DFT results

ReCaBa₂O₆(100) slab (space group P1̄), top layer BaO₂, then O by r²SCAN -> WF 2.5 eV
Pt₂BaO₆(101̄1) slab (space group P3̄1m), top layer 2 O, then Pt by r²SCAN -> WF 5.6 eV
NdCu4Al8 (space group I4/mmm), (100) surface, ending in half a plane of Al over Al and 4 Cu by r²SCAN -> WF 4.5 eV
A15 Nb3Si (space group Pm-3n), (100) surface, ending in half a plane of Nb over Nb2Si by r²SCAN -> WF 3.7 eV
Nb₆O(010) slab (space group C2/m), top layer Nb₂O, then 2 Nb by r²SCAN -> WF 3.8 eV
half-Heusler CoTiAs(111) slab, top layer Ti, then Co by r²SCAN -> WF 3.6 eV
W₃Ta₄Ti(011) slab (space group Pmmm), top layer a half layer of TiTa, then TaW by r²SCAN -> WF 3.8 eV
GaNi₃(110) slab (space group Pm3̄m), top layer a half layer of NiGa, then 2 Ni by r²SCAN -> WF 4.6 eV
Ru₂LaAs₂(103) slab (space group I4/mmm), top layer Ru, then As by r²SCAN -> WF 4.0 eV
Cu₈O₇(100) slab (space group Cm), top layer O, then 4 Cu by r²SCAN -> WF 5.1 eV
RuIrPdPt (space group P4mm), (100) surface, ending in IrPt over RuPd by r²SCAN -> WF 4.9 eV
Ba12V4O19 (space group C2/m), (001) surface, ending in 2 O over 2 O and Ba2V2O2 by r²SCAN -> WF 2.7 eV
Mo₃N₂(101̄1) slab (space group R3̄m), top layer N, then Mo by r²SCAN -> WF 4.5 eV
NiFeP₂O₈(101̄1) slab (space group R3), top layer O, then O, PO (out of PO₂) and O by r²SCAN -> WF 8.1 eV
Y3Ni4B4C3 (space group I4/mmm), (001) surface, ending in YC over B, 2 Ni, B, YC and B by r²SCAN -> WF 2.9 eV
Al₈Ni₄Y(100) slab (space group I4/mmm), top layer YAl₄, then Al by r²SCAN -> WF 4.1 eV
In₄Sr(001) slab (space group C2/m), top layer In, then In and In by r²SCAN -> WF 4.2 eV
BaAg2Ge2 (space group I4/mmm), (001) surface, ending in Ba over Ge by r²SCAN -> WF 1.9 eV
Sn₄Sr(001) slab (space group Cmcm), top layer Sn, then Sn and SrSn by r²SCAN -> WF 4.1 eV
Zn₅Sr(101̄1) slab (space group P6/mmm), top layer a half layer of Zn, then Zn and SrZn₂ by r²SCAN -> WF 3.8 eV
BaMg2PtAg (space group I4mm), (001) surface, ending in Ba over Pt by r²SCAN -> WF 2.2 eV
Ta6CN2 (space group P-31m), (10-11) surface, ending in Ta over Ta, Ta and N by r²SCAN -> WF 3.8 eV
InBiO₄(110) slab (space group P2/c), top layer 2 O, then BiIn by r²SCAN -> WF 6.9 eV
BiLuO₂(011̄2) slab (space group R3̄m), top layer O, then LuBi by r²SCAN -> WF 3.5 eV
Zn₄Ag₃Mg(011) slab (space group Immm), top layer Zn, then Ag by r²SCAN -> WF 4.0 eV
Al₈Cu₄Np(100) slab (space group I4/mmm), top layer NpAl₄, then Al by r²SCAN -> WF 4.0 eV
Ir₂SrGe₂(101) slab (space group I4/mmm), top layer a half layer of Sr, then Ir by r²SCAN -> WF 2.8 eV
PrRh3B (space group Pm-3m), (111) surface, ending in PrRh3 over B by r²SCAN -> WF 3.9 eV
Ho2In (space group P63/mmc), (10-10) surface, ending in HoIn over 2 Ho by r²SCAN -> WF 3.6 eV
Co2B (space group I4/mcm), (211) surface, ending in B over Co by r²SCAN -> WF 5.0 eV
Nb6RhPd (space group Pm-3), (100) surface, ending in Nb over Nb2Rh by r²SCAN -> WF 3.9 eV
Mo₆CaS₈(011̄2) slab (space group R3̄), top layer a half layer of S, then Mo by r²SCAN -> WF 5.2 eV